Si(111) with every top Si atom bearing a single H, etch step (*Si)3SiCl + Cl2(g) → (*Si)2SiCl2 + *SiCl (Cl2 breaking the Si-Si back bond), 1.15 nm² surface cell by r2SCAN+rVV10 (remark: this method missed its lab check on barriers; a ligand bridges two atoms, which the equation doesn't show; a lower path may exist; other bonds change too) => reverse barrier 1.06 eV
CCHCHCHCCHCHC(a) → CCHCHCHC(a) + CHCHC(a) on iodine-precovered rhodium (111) at 3.0 I nm⁻², surface cell area 1.01 nm² by r2SCAN+rVV10//rev-vdW-DF2 (remark: not checked against measurements; the slab's lower magnetic state isn't used) => reaction energy (each species adsorbed separately) -0.34 eV
InGaZnO₄ in a low-density amorphous state at 4.75 g/cm³, O atom (bonded to 1 In, 1 Ga and 1 Zn; 3.47 Å from the defect) at an O vacancy (charge 0; the missing O was bonded to 1 In, 1 Ga and 1 Zn; nearest metals Ga at 1.5 Å, In at 1.9 Å, Zn at 2.2 Å, Ga at 3.3 Å and Ga at 3.4 Å) by r2SCAN meta-GGA (remark: such values missed their lab check; a learned potential made the glass) => quadrupole coupling C_Q of ¹⁷O 3.90 MHz, field-gradient asymmetry η 0.35
isolated Mn adatom on Cu(100) by r2SCAN+rVV10 => energy change on exchange with a surface atom -0.019 eV
*CH₂CH + *O → *C₂H₂ + *OH on Ru(101̄5) by rev-vdW-DF2 (remark: not checked against measurements) => reaction energy (each species adsorbed separately) -0.22 eV
Ge on Sn's site in free-standing monolayer 1T-SnSe2 by dielectric-dependent range-separated hybrid r2SCAN (remark: depends on the cell's size; such values missed their lab check) => transition level above valence band (0/-1) 2.10 eV, transition level below conduction band (0/-1) 0.26 eV, transition level relative to the vacuum level (0/-1) -4.94 eV
amorphous Si₃N₄ with 4.3×10¹⁴ cm⁻² NH₂ and 4.3×10¹⁴ cm⁻² NH, reaction N-H* + IiPr → N* and (IiPr·H)* (IiPr = 1,3-diisopropylimidazol-2-ylidene), 2.33 nm² supercell by ωB97M-V//r2SCAN+rVV10 (remark: r2SCAN+rVV10 missed its lab check on barriers; its edge-sharing tetrahedra may be unusually reactive; one patch of a glass that a learned potential made; the slab has a lower form) => activation barrier (from the adsorbed state) 0.59 eV, transition-state energy (relative to the separated reactants) -0.57 eV
4H-carborundum, Co_C, 4H structure, cobalt shifted off the quasicubic carbon site to an interstitial-like position next to the vacancy, charge state -1 by r2SCAN meta-GGA => on-site force constant of Co (softest direction) 20.4 eV/Å², on-site force constant of Co (intermediate direction) 22.5 eV/Å², on-site force constant of Co (stiffest direction) 24.8 eV/Å²
Co(CH₂CHCH₂)(CO)₃* decomposition to Co(CH₂CHCH)(CO)₃* + H* over Co/Si-terminated CoSi(100) with 14.1 atoms/nm² of predeposited silicon, surface cell area 1.56 nm² by r2SCAN+rVV10//rev-vdW-DF2 (remark: the same calculation in rev-vdW-DF2 missed its lab check on clean surfaces' barriers; the surface itself rearranges; the slab's lower magnetic state isn't used) => energy of the transition state relative to the gas-phase reactant 0.38 eV
α-quartz SiO2(10-10) with 7.6 vicinal silanols per nm², Cl atom (in Cl3Hf; bonded to Hf; accepting an H bond from O; one of 3 alike) of the adsorbed product of the step O-H* + HfCl4 → O-HfCl3* + HCl, coverage 0.76 per nm² by PBEsol ΔSCF on r2SCAN+rVV10 geometries (remark: its lab check passed, but had no case like this; the product may have lower forms) => core-level Cl 2p3/2 binding energy (from the vacuum level of the adsorbate-free surface, calibrated to one measured line) 204.51 eV
a-In–Ga–Zn–O with cation ratio In:Ga:Zn = 3:1:2, In atom (bonded to 5 O; 3.94 Å from the defect) at interstitial H (charge -1; as H on metal; nearest metals In at 1.8 Å, In at 2.1 Å, Zn at 2.6 Å, Ga at 3.1 Å and In at 3.2 Å) by r2SCAN meta-GGA (remark: such values missed their lab check, which had only other elements; a learned potential made the glass; usually not the lowest form at this charge) => quadrupole coupling C_Q of ¹¹⁵In -208 MHz, field-gradient asymmetry η 0.59
amorphous Ga-Zn mixed oxide with a molar Ga-to-Zn ratio of 5:1, Zn atom (neighbours O at 1.89, 1.90 and 1.92 Å; H at 1.64 and 1.96 Å; nearest metal Zn at 2.90 Å; 1.64 Å from the defect) at an O vacancy holding two H (charge +1; as two H on metals; the missing O was bonded to 2 Ga and 2 Zn; nearest metals Ga at 2.0 Å, Zn at 2.0 Å, Zn at 2.3 Å, Ga at 2.4 Å and Ga at 3.3 Å) by HSE06 on r2SCAN geometries (remark: a learned potential made the glass; this form is never the stable one in HSE06) => net s spin on the atom (in its PAW sphere) -0.016 electrons, net p spin on the atom (in its PAW sphere) 0.007 electrons, net d spin on the atom (in its PAW sphere) 0.105 electrons
unsupported 6-cation-layer (001) slab cleaved from ferroelectric o-Hf₀.₅Zr₀.₅O₂ (Pca21), polar axis ∥ c, alternating Hf/Zr planes, 2 NH₃ added per face per 26 Å², +/− faces from as-cut P by r2SCAN+rVV10 (remark: not checked against measurements) => energy of the crystal that it was cut from relative to the bulk monoclinic (P21/c) phase 39.3 meV per cation
AlN(10-10), with one NH2 on each top Al and one H on each top N, band of the bend of NH bonded to three Al (the higher in wavenumber of 2 such; 2 modes per cell) at the reacting site before the step N-H* + SiMe3(NMe2) → N-SiMe3* + HNMe2, 0.9 nm² cell by DFT (PBEsol) (remark: not checked against measurements) => infrared intensity (per cell, field normal to the surface) 0.1 km/mol
an isolated pair of neutral Cl and As atoms, lowest electronic state found, relative to the separate atoms by scalar-relativistic Hartree-Fock (remark: not checked against measurements) => interaction energy (0.5 Å apart) 1113.0 eV, interaction energy (0.6 Å apart) 608.2 eV, interaction energy (0.7 Å apart) 357.4 eV, interaction energy (0.8 Å apart) 225.7 eV, interaction energy (0.9 Å apart) 149.1 eV, interaction energy (1 Å apart) 99.88 eV
unsupported 8-cation-layer (101) slab cleaved from ferroelectric o-ZrO₂ (Pca21), spontaneous polarization along c, positive termination gains 2 F⁻ and negative termination has 2 O swapped for F, both per 37 Å² by HSE06 on r2SCAN+rVV10 geometries (remark: not checked against measurements; includes the effect of the field from its faces' net charge) => excess energy per surface area (mean of both faces, relative to the crystal and free HF and H2O at 0 K) 0.566 J/m², energy relative to the bulk monoclinic (P21/c) phase and free HF and H2O at 0 K 226.3 meV per cation, energy change from the bare film (per pair of charges put on the faces, taking up HF and giving off H2O, negative if favorable) -2.806 eV
CH₃-covered Al/Ir-terminated IrAl(110), surface cell area 1.02 nm² by r2SCAN+rVV10//rev-vdW-DF2 (remark: not checked against measurements) => mean adsorption energy per adsorbate (negative if bound) (1.0 per nm²) -1.93 eV, mean adsorption energy per adsorbate (negative if bound) (3.9 per nm²) -1.96 eV, mean adsorption energy per adsorbate (negative if bound) (5.9 per nm²) -1.97 eV, mean adsorption energy per adsorbate (negative if bound) (6.8 per nm²) -1.97 eV, mean adsorption energy per adsorbate (negative if bound) (7.8 per nm²) -1.96 eV, mean adsorption energy per adsorbate (negative if bound) (8.8 per nm²) -1.85 eV
substitutional Ta on the W site in amorphous WN, mean across local environments, one per site by r2SCAN meta-GGA (remark: not checked against measurements; a learned potential made the glass) => substitution energy (against bulk Ta and bulk W) -1.54 eV
CH₂CHCH* → CHCHCH* + H* on N/Ti-terminated TiN(100) by r2SCAN+rVV10//rev-vdW-DF2 (remark: not checked against measurements) => reaction energy (each species adsorbed separately) 0.96 eV
hafnium dioxide (space group P2₁/c), baddeleyite-type, a < b < c setting, β = 100°, relaxed (pure) shear on the (011)[1̄00] slip system by r2SCAN meta-GGA => strain normal to the plane (at 17.5% shear strain) -1.5 %
clean (110) surface of tungsten, tetraisopropoxohafnium adsorbed on a full inhibitor layer of aniline (bound by aniline → C6H6N* + ½ H2; 2.0 per nm²), less one molecule per cell,, at a gas pressure of 10 Pa, in a 1.48 nm² simulation cell by transition-state theory on rev-vdW-DF2//r2SCAN+rVV10 (remark: not checked against measurements; with estimated vibrations) => log10 of the equilibrium fractional coverage by the intact molecule, ignoring reactions (250 °C) 0.0
solid In2(CH2SiMe3)4(OiPr)2 (CH2SiMe3 has SMILES C[Si](C)(C)[CH2-]), molecular crystal, space group P-1, 2 formula units per primitive cell by rev-vdW-DF2 => mean In-O bond length 2.200 Å, mean In-C bond length 2.180 Å, shortest intermolecular C-C contact 3.38 Å, shortest intermolecular C-H contact 2.81 Å, shortest intermolecular H-H contact 2.29 Å
a free-standing (100) film of 3 cation layers cut from θ (C2/m) Al2O3, indexed on a 11.8 × 2.9 × 5.6 Å cell, bare by r2SCAN+rVV10 (remark: not checked against measurements) => polar displacement of the cations relative to the anions in the film's middle (in-plane magnitude) 0.023 Å, polar displacement of the cations relative to the anions in the film's middle (out-of-plane magnitude) 0.009 Å
monoclinic (P21/c) ZrO2 with Sr on 3.12% of the cation sites and compensating vacancies on 1.56% of the O sites, clamped to the polar phase's (111) plane at +1% biaxial strain, in its own lowest orientation, one quasi-random Zr31SrO63 cell by r2SCAN+rVV10 (remark: not checked against measurements) => shortest edge of the pseudocubic cell 4.965 Å, middle edge of the pseudocubic cell 5.123 Å, longest edge of the pseudocubic cell 5.327 Å
SiO2 on Si3N4, Si atom (bonded to 1 O at 1.61 Å and 3 N at 1.69 to 1.72 Å; at the interface) in a stack by r2SCAN ΔSCF on HSE06 geometries (remark: atoms' shifts narrowly missed their lab check; one small model of the interface; the frozen core made Si's shifts 12% too large in test molecules) => core-level Si 2p binding-energy shift (relative to the mean line inside the amorphous Si3N4) 0.12 eV
perovskite-phase LaLuO₃, epitaxial (001) film at +2% misfit strain, P21/m symmetry, a_pc ≤ b_pc, single-domain state at 0 K, strain held fixed by DFT (PBEsol) (remark: not checked against measurements) => permittivity between fields of ±1 MV/cm (normal to the film) 26.4, polarization induced by 1 MV/cm (normal to the film) 2.25 μC/cm², energy density stored at 1 MV/cm (normal to the film) 1.12 J/cm³
molybdenum (space group Im3̄m), unsupported nanowire of diameter 0.44 nm with its axis along [100], made, 3 atoms per unit cell by RPBE on rescaled r2SCAN geometries (remark: this method missed its lab check on elements' work functions; partly reconstructed from the ideal cut) => work function 3.54 eV
isolated W adatom on Ta(110) by RPBE (remark: the same calculation in r2SCAN+rVV10 missed its lab check on barriers) => hopping diffusion barrier in the easiest direction 0.766 eV
clean (112̄0)-oriented InN surface, reaction Sc (adatom) + In (top layer) → Sc (top layer) + In (adatom) (incorporation of an adatom), 1.40 nm² surface cell by r2SCAN+rVV10 => Bader charge of the Sc atom (as an adatom) 1.23 e, Bader charge of the Sc atom (in the top layer) 1.86 e
zircon-type hafnium(IV) silicate, N_O, charge +3, spin 1, about C1 symmetry, nucleus: N with 1 O at 1.29 Å and 2 Hf at 2.52 to 2.89 Å, part of the defect and with the most spin by HSE06 hybrid DFT (remark: this charge is never the stable one; a lower, rearranged state exists) => net p spin on the atom (in its PAW sphere) 1.041 electrons
gaseous HfCl4(thf)⁺, doublet, cation of: tetrachloro(tetrahydrofuran)hafnium by ωB97X-D3(BJ) => shortest Hf-Cl distance (center to ligand) 2.292 Å, longest Hf-Cl distance (center to ligand) 2.470 Å, Hf-O distance 2.115 Å, smallest Cl-Hf-Cl angle 63 degrees, largest Cl-Hf-Cl angle 123 degrees, smallest Cl-Hf-O angle 86 degrees
ligand-exchange intermediate for RhCl(PF₃)₂(g) + BH₃(g) → RhH(PF₃)₂(g) + BH₂Cl(g), singlet state, old and new bonds both present by PW6B95-D3(BJ)//ωB97X-D3(BJ) (remark: not checked against measurements) => enthalpy at 298 K relative to the separated reactants -175.7 kJ/mol